Calculations on Ti3Al5 [Pmmm] (+2% uniaxial strain along [100]) with SevenNet-l3i5 (machine-learned potential) yield a volume of 16.1 Å^3/atom.
Calculations on Hf2PbBaO6 [Pm, monoclinic] with GGA-PBEsol yield a volume of 14.2 Å^3/atom.
Calculations on WPtSe4 [P2/m, monoclinic] (at 4 GPa) with optB88-vdW yield a volume of 21.1 Å^3/atom.
With GGA-PBEsol, we obtain for EuPd2Sn2 [P4/nmm] (-0.75% biaxial strain in the (100) plane) a volume of 21.9 Å^3/atom.